Ni3Bi2S2(310) slab (space group I213), NSP calculation / r2SCAN+rVV10 / γ_surf: 0.89 J m-2
GdV2O4 (space group Fddd), (130) surface / r2SCAN+U+rVV10 / γ_surf: 1.78 J m-2
CaPbTe2(110) slab (space group P4/mmm) / r2SCAN / r2SCAN energy change on adsorption of H2 without dissociation: -0.11 eV
Co3V2O8 (space group Cmce) / r2SCAN / E_f: -1.95 eV atom⁻¹